First-principles data

tetragonal Sn4Pd15Sb (space group P4/mmm)
functional: r2SCAN
free-carrier plasma frequency: 2.33 eV
rms band velocity at the Fermi level: 4.33 ×10⁵ m/s
ρλ: 41.1 ×10⁻¹⁶ Ω m²
minimum plasma energy ħω_p: 1.89 eV
maximum plasma energy ħω_p: 2.52 eV
ρλ along the most favorable axis: 35.2 ×10⁻¹⁶ Ω m²

rhombohedral PdSe (space group R3m)
functional: r2SCAN
free-carrier plasma frequency: 3.54 eV
rms band velocity at the Fermi level: 4.69 ×10⁵ m/s
ρλ: 20.0 ×10⁻¹⁶ Ω m²
minimum plasma energy ħω_p: 2.14 eV
maximum plasma energy ħω_p: 5.34 eV
ρλ along the most favorable axis: 9.70 ×10⁻¹⁶ Ω m²

Sr2Pd15Bi2 (space group R-3m)
functional: r2SCAN
free-carrier plasma frequency: 2.13 eV
rms band velocity at the Fermi level: 1.80 ×10⁵ m/s
ρλ: 22.7 ×10⁻¹⁶ Ω m²
minimum plasma energy ħω_p: 2.04 eV
maximum plasma energy ħω_p: 2.31 eV
ρλ along the most favorable axis: 20.4 ×10⁻¹⁶ Ω m²

FeNiPt (space group Amm2)
functional: r2SCAN
free-carrier plasma frequency: 5.73 eV
rms band velocity at the Fermi level: 5.39 ×10⁵ m/s
ρλ: 10.6 ×10⁻¹⁶ Ω m²
minimum plasma energy ħω_p: 5.53 eV
maximum plasma energy ħω_p: 5.89 eV
ρλ along the most favorable axis: 8.89 ×10⁻¹⁶ Ω m²

MgZrPtAg (space group F-43m)
functional: r2SCAN
free-carrier plasma frequency: 4.62 eV
rms band velocity at the Fermi level: 4.87 ×10⁵ m/s
ρλ: 11.5 ×10⁻¹⁶ Ω m²

Ca3Pt2Ga9 (space group Immm)
functional: r2SCAN
free-carrier plasma frequency: 3.77 eV
rms band velocity at the Fermi level: 5.69 ×10⁵ m/s
ρλ: 21.6 ×10⁻¹⁶ Ω m²
minimum plasma energy ħω_p: 2.45 eV
maximum plasma energy ħω_p: 4.52 eV
ρλ along the most favorable axis: 16.0 ×10⁻¹⁶ Ω m²

orthorhombic Zn3AuAg3 (space group Cmmm)
functional: r2SCAN
free-carrier plasma frequency: 6.27 eV
rms band velocity at the Fermi level: 9.23 ×10⁵ m/s
ρλ: 12.4 ×10⁻¹⁶ Ω m²
minimum plasma energy ħω_p: 5.58 eV
maximum plasma energy ħω_p: 6.63 eV
ρλ along the most favorable axis: 11.6 ×10⁻¹⁶ Ω m²

Pd2Pt3Al2 (space group C2/m)
functional: r2SCAN
free-carrier plasma frequency: 4.86 eV
rms band velocity at the Fermi level: 5.48 ×10⁵ m/s
ρλ: 12.5 ×10⁻¹⁶ Ω m²
minimum plasma energy ħω_p: 4.54 eV
maximum plasma energy ħω_p: 5.14 eV
ρλ along the most favorable axis: 11.6 ×10⁻¹⁶ Ω m²

tetragonal Co2CsAs2 (space group I4/mmm)
functional: r2SCAN
free-carrier plasma frequency: 3.02 eV
rms band velocity at the Fermi level: 4.68 ×10⁵ m/s
ρλ: 25.9 ×10⁻¹⁶ Ω m²
minimum plasma energy ħω_p: 1.17 eV
maximum plasma energy ħω_p: 3.61 eV
ρλ along the most favorable axis: 18.2 ×10⁻¹⁶ Ω m²

Y3Au2Al9 (space group Immm)
functional: r2SCAN
free-carrier plasma frequency: 3.24 eV
rms band velocity at the Fermi level: 5.74 ×10⁵ m/s
ρλ: 28.6 ×10⁻¹⁶ Ω m²
minimum plasma energy ħω_p: 2.28 eV
maximum plasma energy ħω_p: 3.82 eV
ρλ along the most favorable axis: 20.6 ×10⁻¹⁶ Ω m²

hexagonal Ru3Sc3SiP2 (space group P-62m)
functional: r2SCAN
free-carrier plasma frequency: 3.93 eV
rms band velocity at the Fermi level: 5.78 ×10⁵ m/s
ρλ: 19.4 ×10⁻¹⁶ Ω m²
minimum plasma energy ħω_p: 1.23 eV
maximum plasma energy ħω_p: 6.58 eV
ρλ along the most favorable axis: 7.20 ×10⁻¹⁶ Ω m²

cubic BiCuRh2 (space group Fm-3m)
functional: r2SCAN
free-carrier plasma frequency: 4.74 eV
rms band velocity at the Fermi level: 4.16 ×10⁵ m/s
ρλ: 11.2 ×10⁻¹⁶ Ω m²
transport spin polarization: 7 %